Simulation summary

Mg2Zn2SSe3 (space group Pm, no. 6) by HSE06@PBE => theoretical smallest valence-to-conduction band gap at the same k-point 2.812 eV
In2SeS (space group P3m1) by LDA => theoretical smallest valence-to-conduction band gap at the same k-point 0.419 eV